First-principles data

overall deposition reaction Ir(CH2CHCH2)3(g) + 3/2 CH3OH(g) → Ir(s) + 3 CH3CHCH2(g) + 3/2 HCHO(g) by optB88-vdW//rev-vdW-DF2 (remark: this method missed its lab check, putting depositions too far uphill) → ΔE_rxn (electronic) -0.62 eV, reaction free energy at 200 °C with each gas at 1 bar -2.59 eV, reaction free energy at 300 °C with each gas at 1 bar -2.96 eV, reaction free energy at 400 °C with each gas at 1 bar -3.32 eV
the reaction Rh(CH2CHCH2)3(g) + 9/4 chd(g) → Rh(s) + 15/4 C6H6(g) + 21/4 H2(g), chd: 1,3-cyclohexadiene by r2SCAN+rVV10//rev-vdW-DF2 (remark: this method missed its lab check, putting depositions too far uphill) → ΔE_rxn (electronic) -0.88 eV, reaction free energy at 200 °C with each gas at 1 bar -5.06 eV, reaction free energy at 300 °C with each gas at 1 bar -5.72 eV, reaction free energy at 400 °C with each gas at 1 bar -6.39 eV